DFT results

With transition-state theory on r2SCAN+rVV10, we obtain for an isolated H atom on a single MoSe₂ layer (remark: this method missed its lab check on barriers; it may desorb before it hops) a rate constant k_hop(25 °C) per path, easiest direction of 1.5e-05 s⁻¹, a rate constant k_hop(100 °C) per path, easiest direction of 0.064 s⁻¹, a rate constant k_hop(250 °C) per path, easiest direction of 940 s⁻¹ and a rate constant k_hop(400 °C) per path, easiest direction of 200000 s⁻¹.

With transition-state theory on HSE06//r2SCAN+rVV10 with r2SCAN+rVV10's prefactor, we obtain for the Cr adatom on single-layer 1T-ZrS₂ (remark: the same calculation in r2SCAN+rVV10 missed its lab check on barriers; the program warned about an electronic state; may depend on the cell and k-mesh) a rate constant k_hop(25 °C) per path, easiest direction of 160000 s⁻¹, a rate constant k_hop(100 °C) per path, easiest direction of 5e+06 s⁻¹, a rate constant k_hop(250 °C) per path, easiest direction of 2.6e+08 s⁻¹ and a rate constant k_hop(400 °C) per path, easiest direction of 2.4e+09 s⁻¹.

With transition-state theory on PBEsol with r2SCAN+rVV10's prefactor, we obtain for a lone W adatom on a double pseudomorphic Ag layer supported on W(110) (remark: not checked against measurements; the adatom is metastable, as it's lower once it enters or rearranges the surface; the added element's arrangement is assumed) a rate constant k_hop(25 °C) per path, easiest direction of 64000 s⁻¹, a rate constant k_hop(100 °C) per path, easiest direction of 2e+06 s⁻¹, a rate constant k_hop(250 °C) per path, easiest direction of 1e+08 s⁻¹ and a rate constant k_hop(400 °C) per path, easiest direction of 9.3e+08 s⁻¹.

Calculations on the Os adatom on single-layer 1T-HfS₂ with transition-state theory on rev-vdW-DF2 (remark: the same calculation in r2SCAN+rVV10 missed its lab check on barriers; assumes that the spin changes freely along the path; the prefactor is assumed, and may be tenfold off) yield a rate constant k_hop(25 °C) per path, easiest direction of 1900 s⁻¹, a rate constant k_hop(100 °C) per path, easiest direction of 190000 s⁻¹, a rate constant k_hop(250 °C) per path, easiest direction of 4.1e+07 s⁻¹ and a rate constant k_hop(400 °C) per path, easiest direction of 8.5e+08 s⁻¹.

With transition-state theory on PBEsol with r2SCAN+rVV10's prefactor, we obtain for a single Ti adatom on Mo(110) with both in-plane lattice constants reduced by 1.5% (remark: not checked against measurements) a rate constant k_hop(25 °C) per path, easiest direction of 2.3e+07 s⁻¹, a rate constant k_hop(100 °C) per path, easiest direction of 2.4e+08 s⁻¹, a rate constant k_hop(250 °C) per path, easiest direction of 3.7e+09 s⁻¹ and a rate constant k_hop(400 °C) per path, easiest direction of 1.7e+10 s⁻¹.

Calculations on a single In atom adsorbed on Ir(111) with transition-state theory on PBEsol with r2SCAN+rVV10's prefactor (remark: the same calculation in r2SCAN+rVV10 missed its lab check on barriers; only a scale, as the barrier is under 3 kT) yield a rate constant k_hop(25 °C) per path, easiest direction of 9.4e+10 s⁻¹, a rate constant k_hop(100 °C) per path, easiest direction of 1.6e+11 s⁻¹, a rate constant k_hop(250 °C) per path, easiest direction of 2.7e+11 s⁻¹ and a rate constant k_hop(400 °C) per path, easiest direction of 3.8e+11 s⁻¹.

Calculations on an isolated Na atom on a single WSe₂ layer with transition-state theory on r2SCAN+rVV10 (remark: this method missed its lab check on barriers; only a scale, as the barrier is under 3 kT) yield a rate constant k_hop(25 °C) per path, easiest direction of 1.7e+11 s⁻¹, a rate constant k_hop(100 °C) per path, easiest direction of 3e+11 s⁻¹, a rate constant k_hop(250 °C) per path, easiest direction of 5.5e+11 s⁻¹ and a rate constant k_hop(400 °C) per path, easiest direction of 7.8e+11 s⁻¹.

Calculations on a single Co adatom on a single pseudomorphic layer of Pd on Cu(111) with transition-state theory on RPBE with r2SCAN+rVV10's prefactor (remark: not checked against measurements; the adatom is metastable, as it's lower once it enters or rearranges the surface; the adatom is partly embedded, or the surface buckles under it; the added element's arrangement is assumed; only a scale, as the barrier is under 3 kT) yield a rate constant k_hop(250 °C) per path, easiest direction of 1.5e+11 s⁻¹ and a rate constant k_hop(400 °C) per path, easiest direction of 2.7e+11 s⁻¹.

With transition-state theory on RPBE with r2SCAN+rVV10's prefactor, we obtain for a single Os adatom on Au(111) (remark: the same calculation in r2SCAN+rVV10 missed its lab check on barriers) a rate constant k_hop(25 °C) per path, easiest direction of 5.9e+10 s⁻¹.

Calculations on a single magnesium adatom on a bare InP(110) surface with transition-state theory on PBEsol with r2SCAN+rVV10's prefactor (remark: the same calculation in r2SCAN+rVV10 missed its lab check on barriers; the adatom is metastable, as it's lower once it enters or rearranges the surface; the prefactor is assumed, and may be tenfold off) yield a rate constant k_hop(25 °C) per path, easiest direction of 7.0 s⁻¹, a rate constant k_hop(100 °C) per path, easiest direction of 1800 s⁻¹, a rate constant k_hop(250 °C) per path, easiest direction of 1e+06 s⁻¹ and a rate constant k_hop(400 °C) per path, easiest direction of 3.3e+07 s⁻¹.

With transition-state theory on r2SCAN+rVV10 with rev-vdW-DF2's prefactor, we obtain for an isolated S adatom on the clean (001) surface of tetragonal β-Mo₂N-type W₂N (remark: this method missed its lab check on barriers; the slab's magnetism may be an artefact; the surface is metastable, as it has a lower form) a rate constant k_hop(25 °C) per path, easiest direction of 9.4e-10 s⁻¹, a rate constant k_hop(100 °C) per path, easiest direction of 2e-05 s⁻¹, a rate constant k_hop(250 °C) per path, easiest direction of 1.7 s⁻¹ and a rate constant k_hop(400 °C) per path, easiest direction of 930 s⁻¹.

With transition-state theory on PBEsol with r2SCAN+rVV10's prefactor, we obtain for a single Au adatom on Al(111) with both in-plane lattice constants reduced by 3% (remark: not checked against measurements) a rate constant k_hop(25 °C) per path, easiest direction of 3.3e+10 s⁻¹.

With transition-state theory on r2SCAN+rVV10 with PBEsol's prefactor, we obtain for a single H atom adsorbed on Hf(0001) (remark: this method missed its lab check on barriers; the slab's magnetism may be an artefact) a rate constant k_hop(25 °C) per path, easiest direction of 6.1e+07 s⁻¹, a rate constant k_hop(100 °C) per path, easiest direction of 7.5e+08 s⁻¹, a rate constant k_hop(250 °C) per path, easiest direction of 1.4e+10 s⁻¹ and a rate constant k_hop(400 °C) per path, easiest direction of 6.8e+10 s⁻¹.

With transition-state theory on rev-vdW-DF2, we obtain for a single indium adatom on a bare RuAl(110) surface (remark: the same calculation in r2SCAN+rVV10 missed its lab check on barriers) a rate constant k_hop(25 °C) per path, easiest direction of 1.6e+07 s⁻¹, a rate constant k_hop(100 °C) per path, easiest direction of 2e+08 s⁻¹, a rate constant k_hop(250 °C) per path, easiest direction of 3.3e+09 s⁻¹ and a rate constant k_hop(400 °C) per path, easiest direction of 1.6e+10 s⁻¹.

Calculations on a single Pb adatom on monolayer h-BN with transition-state theory on PBEsol with r2SCAN+rVV10's prefactor (remark: the same calculation in r2SCAN+rVV10 missed its lab check on barriers) yield a rate constant k_hop(25 °C) per path, easiest direction of 3.6e+08 s⁻¹, a rate constant k_hop(100 °C) per path, easiest direction of 2e+09 s⁻¹, a rate constant k_hop(250 °C) per path, easiest direction of 1.4e+10 s⁻¹ and a rate constant k_hop(400 °C) per path, easiest direction of 4e+10 s⁻¹.

With transition-state theory on RPBE with PBEsol's prefactor, we obtain for one Ta atom adsorbed on the Pt(111) slab with an applied equibiaxial tensile strain of 3% (remark: not checked against measurements) a rate constant k_hop(25 °C) per path, easiest direction of 1.9e+06 s⁻¹, a rate constant k_hop(100 °C) per path, easiest direction of 3.4e+07 s⁻¹, a rate constant k_hop(250 °C) per path, easiest direction of 9.2e+08 s⁻¹ and a rate constant k_hop(400 °C) per path, easiest direction of 5.8e+09 s⁻¹.